Formula  Symmetry  Functional  Result
hcp Tc  -  DFT-r2SCAN  Tc 4d electron count per atom (filled states) 6.1; mean energy of the filled technetium 4d states measured from the Fermi level -2.65 eV
USc$_2$Na$_2$Te$_6$  C2/m  r2SCAN+rVV10  Sc 3d electron count per atom (filled states) 1.6; scandium 3d band centre (filled states only, valence band top at zero) -2.07 eV; U 6d electron count per atom (filled states) 2.5; U 5f electron count per atom (filled states) 2.9; uranium 5f band centre (filled states only, valence band top at zero) -0.59 eV; Te 5s electron count per atom (filled states) 1.7
C$_{16}$H$_{11}$N$_5$S$_2$  P$\bar{1}$, #2  r2SCAN+rVV10  C 2p electron count per atom (filled states) 2.7; carbon 2p band centre (filled states only, valence band top at zero) -5.18 eV; H 1s electron count per atom (filled states) 0.7; hydrogen 1s band centre (filled states only, valence band top at zero) -6.27 eV; N 2p electron count per atom (filled states) 3.5; nitrogen 2p band centre (filled states only, valence band top at zero) -4.51 eV
Ba3MgSb2O9  P63/mmc  DFT-r2SCAN  O 2p electron count per atom (filled states) 5.2; oxygen 2p band centre (filled states only, valence band top at zero) -1.81 eV
CaMgCu4  F-43m  DFT-r2SCAN  Cu 3d electron count per atom (filled states) 9.8; mean energy of the filled copper 3d states measured from the Fermi level -3.06 eV
Cs$_2$Cu$_2$IrO$_6$  R$\bar{3}$m, #166  r2SCAN+U  Cs 5p electron count per atom (filled states) 5.9; mean energy of the filled cesium 5p states measured from the Fermi level -7.70 eV; Cu 3d electron count per atom (filled states) 9.4; mean energy of the filled copper 3d states measured from the Fermi level -3.01 eV; Ir 5d electron count per atom (filled states) 6.0; mean energy of the filled iridium 5d states measured from the Fermi level -5.30 eV
YPd$_5$Ga$_7$  Imm2, #44  DFT-r2SCAN  Y 4d electron count per atom (filled states) 2.0; mean energy of the filled yttrium 4d states measured from the Fermi level -2.72 eV; Pd 4d electron count per atom (filled states) 9.2; mean energy of the filled palladium 4d states measured from the Fermi level -3.62 eV; Ga 4s electron count per atom (filled states) 1.1; mean energy of the filled gallium 4s states measured from the Fermi level -6.66 eV
(NH4)4(CO3)(HCO3)2·H2O  Fmm2  r2SCAN+rVV10  C 2p electron count per atom (filled states) 1.4; carbon 2p band centre (filled states only, valence band top at zero) -5.66 eV; H 1s electron count per atom (filled states) 0.4; hydrogen 1s band centre (filled states only, valence band top at zero) -7.32 eV; O 2p electron count per atom (filled states) 4.8; oxygen 2p band centre (filled states only, valence band top at zero) -3.02 eV
RbTlCu$_2$Cl$_4$  I222, #23  r2SCAN+rVV10  Rb 4p electron count per atom (filled states) 6.0; rubidium 4p band centre (filled states only, valence band top at zero) -10.39 eV; Tl 6s electron count per atom (filled states) 1.9; thallium 6s band centre (filled states only, valence band top at zero) -4.38 eV; Tl 6p electron count per atom (filled states) 0.8; Cu 3d electron count per atom (filled states) 9.7
Na2GaCrO4  P2/m  r2SCAN+U  O 2p electron count per atom (filled states) 5.1; oxygen 2p band centre (filled states only, valence band top at zero) -2.87 eV
YSc2AgN  P4/mmm  DFT-r2SCAN  Y 4d electron count per atom (filled states) 2.1; mean energy of the filled yttrium 4d states measured from the Fermi level -2.03 eV; Sc 3d electron count per atom (filled states) 1.7; mean energy of the filled scandium 3d states measured from the Fermi level -1.89 eV; Ag 4d electron count per atom (filled states) 9.7; mean energy of the filled silver 4d states measured from the Fermi level -4.83 eV
Y$_2$Co$_3$Ru  P6$_3$/mmc, #194  DFT-r2SCAN  Y 4d electron count per atom (filled states) 2.3; mean energy of the filled yttrium 4d states measured from the Fermi level -2.36 eV; Co 3d electron count per atom (filled states) 7.7; mean energy of the filled cobalt 3d states measured from the Fermi level -2.39 eV; Ru 4d electron count per atom (filled states) 7.5; mean energy of the filled ruthenium 4d states measured from the Fermi level -2.14 eV
La$_3$RuBi  P6$_3$/mmc, #194  r2SCAN+rVV10  La 5d electron count per atom (filled states) 2.2; mean energy of the filled lanthanum 5d states measured from the Fermi level -2.12 eV; La 4f electron count per atom (filled states) 0.2; mean energy of the filled lanthanum 4f states measured from the Fermi level -1.84 eV; Ru 4d electron count per atom (filled states) 7.2; mean energy of the filled ruthenium 4d states measured from the Fermi level -2.56 eV
Rb$_2$AgSbS$_4$  P2$_1$/c, #14  r2SCAN+rVV10  Sb 5p electron count per atom (filled states) 2.5; S 3p electron count per atom (filled states) 4.9; sulfur 3p band centre (filled states only, valence band top at zero) -1.96 eV
KI  Pm$\bar{3}$m, #221  r2SCAN+rVV10  K 3p electron count per atom (filled states) 6.0; potassium 3p band centre (filled states only, valence band top at zero) -13.17 eV; I 5p electron count per atom (filled states) 5.7; iodine 5p band centre (filled states only, valence band top at zero) -1.18 eV
Sr2Pt3Ga4Sn  P-4m2  DFT-r2SCAN  Pt 5d electron count per atom (filled states) 9.1; mean energy of the filled platinum 5d states measured from the Fermi level -3.40 eV; Ga 4s electron count per atom (filled states) 1.3; mean energy of the filled gallium 4s states measured from the Fermi level -6.57 eV; Ga 4p electron count per atom (filled states) 2.3; mean energy of the filled gallium 4p states measured from the Fermi level -3.25 eV
CaCu$_4$Al$_8$  I4/mmm, #139  DFT-r2SCAN  Cu 3d electron count per atom (filled states) 9.7; mean energy of the filled copper 3d states measured from the Fermi level -4.29 eV; Al 3p electron count per atom (filled states) 2.4; mean energy of the filled aluminum 3p states measured from the Fermi level -4.21 eV
ordered LaPd$_2$In$_{0.5}$Al$_{0.5}$  P$\bar{3}$m1, #164  DFT-r2SCAN  In 5s electron count per atom (filled states) 1.2; mean energy of the filled indium 5s states measured from the Fermi level -6.14 eV; In 5p electron count per atom (filled states) 2.0; mean energy of the filled indium 5p states measured from the Fermi level -2.73 eV; Al 3p electron count per atom (filled states) 2.0; mean energy of the filled aluminum 3p states measured from the Fermi level -2.66 eV
ScPd6Pb  P4/mmm  DFT-r2SCAN  Sc 3d electron count per atom (filled states) 1.7; mean energy of the filled scandium 3d states measured from the Fermi level -2.57 eV; Pd 4d electron count per atom (filled states) 9.4; mean energy of the filled palladium 4d states measured from the Fermi level -2.65 eV; Pb 6s electron count per atom (filled states) 1.6; mean energy of the filled lead 6s states measured from the Fermi level -8.71 eV
La3CI5  P-1  r2SCAN+rVV10  La 5d electron count per atom (filled states) 2.0; La 4f electron count per atom (filled states) 0.2; lanthanum 4f band centre (filled states only, valence band top at zero) -3.11 eV; C 2p electron count per atom (filled states) 3.0; I 5p electron count per atom (filled states) 5.2; iodine 5p band centre (filled states only, valence band top at zero) -4.15 eV
Cs$_2$SnGe$_3$O$_9$  P6$_3$/m, #176  DFT-r2SCAN  Cs 5p electron count per atom (filled states) 5.9; cesium 5p band centre (filled states only, valence band top at zero) -5.89 eV; Sn 5s electron count per atom (filled states) 0.6; tin 5s band centre (filled states only, valence band top at zero) -6.57 eV; Sn 5p electron count per atom (filled states) 0.9; tin 5p band centre (filled states only, valence band top at zero) -3.89 eV
La$_2$Rh$_3$PdSn$_2$  P3m1, #156  DFT-r2SCAN  La 5d electron count per atom (filled states) 2.0; mean energy of the filled lanthanum 5d states measured from the Fermi level -2.45 eV; La 4f electron count per atom (filled states) 0.2; mean energy of the filled lanthanum 4f states measured from the Fermi level -1.88 eV; Rh 4d electron count per atom (filled states) 8.4; mean energy of the filled rhodium 4d states measured from the Fermi level -2.17 eV
Cs$_2$KCmF$_6$  P$\bar{1}$, #2  DFT-r2SCAN  Cm 5f orbital occupancy per atom 7.1; centre of the filled Cm 5f band with respect to the valence band maximum -0.42 eV; F 2p electron count per atom (filled states) 5.7; fluorine 2p band centre (filled states only, valence band top at zero) -3.27 eV
RbBeGaBr$_4$  P2$_1$/m, #11  r2SCAN+rVV10  Rb 4p electron count per atom (filled states) 6.0; rubidium 4p band centre (filled states only, valence band top at zero) -10.01 eV; Ga 4s electron count per atom (filled states) 1.9; gallium 4s band centre (filled states only, valence band top at zero) -2.84 eV; Ga 4p electron count per atom (filled states) 0.8; Br 4p electron count per atom (filled states) 5.4
BaIrZn$_3$  Imma, #74  DFT-r2SCAN  Ba 5p electron count per atom (filled states) 6.0; mean energy of the filled barium 5p states measured from the Fermi level -14.09 eV; Ir 5d electron count per atom (filled states) 8.7; mean energy of the filled iridium 5d states measured from the Fermi level -2.48 eV; Zn 3d electron count per atom (filled states) 10; mean energy of the filled zinc 3d states measured from the Fermi level -7.10 eV
Y4As3  R-3m  r2SCAN+rVV10  Y 4d electron count per atom (filled states) 2.0; As 4s electron count per atom (filled states) 1.5; mean energy of the filled arsenic 4s states measured from the Fermi level -11.02 eV; As 4p electron count per atom (filled states) 3.9; mean energy of the filled arsenic 4p states measured from the Fermi level -2.99 eV
Y$_4$Se$_3$  R$\bar{3}$m, #166  r2SCAN+rVV10  Y 4d electron count per atom (filled states) 2.2; Se 4p electron count per atom (filled states) 4.6; mean energy of the filled selenium 4p states measured from the Fermi level -5.24 eV
RbPbNbS$_4$  P2$_1$/m, #11  r2SCAN+rVV10  S 3p electron count per atom (filled states) 4.6; sulfur 3p band centre (filled states only, valence band top at zero) -1.71 eV
Ag$_2$ZnSiTe$_4$  I$\bar{4}$2m, #121  r2SCAN+rVV10  Ag 4d electron count per atom (filled states) 9.9; silver 4d band centre (filled states only, valence band top at zero) -4.16 eV; Zn 3d electron count per atom (filled states) 10; zinc 3d band centre (filled states only, valence band top at zero) -7.44 eV; Si 3p electron count per atom (filled states) 2.4; Te 5s electron count per atom (filled states) 1.8
CdInO(AsO$_4$)  C2/c, #15  DFT-r2SCAN  As 4s electron count per atom (filled states) 0.5; arsenic 4s band centre (filled states only, valence band top at zero) -8.72 eV; As 4p electron count per atom (filled states) 1.2; arsenic 4p band centre (filled states only, valence band top at zero) -4.95 eV; O 2p electron count per atom (filled states) 5.0; oxygen 2p band centre (filled states only, valence band top at zero) -2.53 eV
Zr$_2$NiSi$_3$  Fmmm, #69  DFT-r2SCAN  Zr 4d electron count per atom (filled states) 3.2; mean energy of the filled zirconium 4d states measured from the Fermi level -2.75 eV; Ni 3d electron count per atom (filled states) 8.9; mean energy of the filled nickel 3d states measured from the Fermi level -2.69 eV; Si 3p electron count per atom (filled states) 3.0; mean energy of the filled silicon 3p states measured from the Fermi level -4.42 eV
C$_8$H$_7$BF$_4$O$_2$Si  P$\bar{1}$, #2  r2SCAN+rVV10  C 2p electron count per atom (filled states) 2.8; carbon 2p band centre (filled states only, valence band top at zero) -4.56 eV; O 2p electron count per atom (filled states) 4.9; oxygen 2p band centre (filled states only, valence band top at zero) -4.27 eV; F 2p electron count per atom (filled states) 5.2; fluorine 2p band centre (filled states only, valence band top at zero) -6.09 eV